First-principles data

formula; space group; method; hole Frohlich coupling; hole polaron binding [meV]; hole polaron mass [m_e]; mean longitudinal polar phonon [meV]
CdGe2Na2S6; Cc; DFT-r2SCAN; 2.73; 85; 2.4; 30
S3Sc2; P-1; DFT-r2SCAN; 1.32; 62; 0.86; 46